Simulation summary

compound	system	method	remark	highest Hirshfeld spin density on a single methoxy group	Hirshfeld spin population on the N,N'-dimethylacetamidinato ligand
gaseous Si(OMe)3(Me-amd)⁻	doublet, anion of: (N,N'-dimethylacetamidinato)trimethoxysilane	ωB97X-D3(BJ)	the ion is at best metastable	0.02	0.92